DFT results

## BaMgO2 [Cmcm], Mg_i defect, at the allowed chemical potentials that minimize its formation energy
r²SCAN with HSE06 band edges results
remark: further charges may be stable
formation energy with the Fermi level at midgap: 1.44 eV

## ordered In0.75Al0.25As [P-43m], H_i defect, at the allowed chemical potentials that minimize its formation energy
r²SCAN+rVV10 with HSE06 band edges results
formation energy with the Fermi level at midgap: 1.69 eV

## Sr2YSbO6 [P21/c], Li on Sr's site, in the growth that favours it most
r²SCAN with HSE06 band edges results
formation energy with the Fermi level at midgap: 0.52 eV

## monazite-type SrSeO4, F_O defect, Wyckoff position 4e at (0.33, 0.61, 0.02), chemical potentials fixed by the host's decomposition products
r²SCAN with HSE06 band edges results
formation energy with the Fermi level at midgap: 1.07 eV

## Ge3SeS2 [P21/m], N on S's site, site 2e at 0.95 0.25 0.61, in the growth that favours it most
r²SCAN+rVV10 with HSE06 band edges results
formation energy with the Fermi level at midgap: 1.07 eV

## CaAg2SiSe4 [I222], Si_Se defect, at the allowed chemical potentials that minimize its formation energy
r²SCAN+rVV10 with HSE06 band edges results
remark: further charges may be stable
formation energy with the Fermi level at midgap: 2.13 eV

## Ca3Ge2P4 [P21/c], H_i defect, at the allowed chemical potentials that minimize its formation energy
r²SCAN with HSE06 band edges results
formation energy with the Fermi level at midgap: 1.13 eV

## MgBe2S3 [Cc], Cl on S's site, site 4a at 0.35 0.4 0.09, in the growth that favours it most
r²SCAN with HSE06 band edges results
remark: further charges may be stable
formation energy with the Fermi level at midgap: 0.43 eV

## CdAlSbS [R3m], H_i defect, at the allowed chemical potentials that minimize its formation energy
r²SCAN+rVV10 with HSE06 band edges results
formation energy with the Fermi level at midgap: 1.85 eV

## Sr9Cu2Zn4O14 [C2/m], La_Sr defect, Wyckoff position 4i (0.19, 0, 0.73), at the chemical potential limit that most favours the defect
r²SCAN with HSE06 band edges results
formation energy with the Fermi level at midgap: 0.33 eV

## ordered Mg0.5Zn0.5Te [I-42d], Li_Mg defect, at the allowed chemical potentials that minimize its formation energy
r²SCAN+rVV10 with HSE06 band edges results
formation energy with the Fermi level at midgap: -0.07 eV

## ordered ZnTe0.25Se0.75 [R3m], V_Zn defect, Wyck. 3a, frac. coords. 0 0 0, most defect-favoring growth limit
r²SCAN+rVV10 with HSE06 band edges results
remark: further charges may be stable
formation energy with the Fermi level at midgap: 0.64 eV

## ZnGa2S4 [P-42m], Al_Zn defect, at the allowed chemical potentials that minimize its formation energy
r²SCAN with HSE06 band edges results
formation energy with the Fermi level at midgap: -0.17 eV

## ordered BaSe0.8S0.2 [Immm], F_S defect, at the allowed chemical potentials that minimize its formation energy
r²SCAN+rVV10 with HSE06 band edges results
formation energy with the Fermi level at midgap: -0.56 eV

## SrIn2P2 [P63/mmc], S on P's site, in the growth that favours it most
r²SCAN+rVV10 with HSE06 band edges results
remark: further charges may be stable
formation energy with the Fermi level at midgap: 1.38 eV

## AcSF [P4/nmm], interstitial H, in the growth that favours it most
r²SCAN with HSE06 band edges results
formation energy with the Fermi level at midgap: 1.13 eV

## ScTaO4 [Pnc2], V_O defect, Wyckoff position 4c at (0.19, 0.21, 0.29), growth conditions giving the defect its lowest formation energy
r²SCAN with HSE06 band edges results
remark: further charges may be stable
formation energy with the Fermi level at midgap: -0.33 eV

## double perovskite Sr2ScSbO6 [P21/c], V_Sb defect, at the allowed chemical potentials that minimize its formation energy
r²SCAN with HSE06 band edges results
remark: further charges may be stable
formation energy with the Fermi level at midgap: 3.52 eV

## monoclinic NaSbS2 [C2/c], Yb_Na defect, at the allowed chemical potentials that minimize its formation energy
r²SCAN with HSE06 band edges results
remark: further charges may be stable
formation energy with the Fermi level at midgap: 0.59 eV

## Pb2(BO3)Br [P321], O vacancy, in the growth that favours it most
r²SCAN with HSE06 band edges results
remark: further charges may be stable
formation energy with the Fermi level at midgap: 2.28 eV

## stannite Cu2ZnSiS4 [I-42m], Mg on Cu's site, in the growth that favours it most
r²SCAN with HSE06 band edges results
remark: further charges may be stable
formation energy with the Fermi level at midgap: 1.16 eV

## Mg3Al2Si3O12 [Ia-3d], Mg on Al's site, in the growth that favours it most
r²SCAN with HSE06 band edges results
remark: further charges may be stable
formation energy with the Fermi level at midgap: 0.12 eV

## NaRhZrO4 [Imma], Zr_i defect, at the allowed chemical potentials that minimize its formation energy
r²SCAN with HSE06 band edges results
remark: further charges may be stable
formation energy with the Fermi level at midgap: 5.11 eV

## CsMgH3 [R-3m], Sc_Mg defect, Wyckoff position 6c at (0, 0, 0.38), chemical potentials set by the host's decomposition phases
r²SCAN with HSE06 band edges results
formation energy with the Fermi level at midgap: 0.52 eV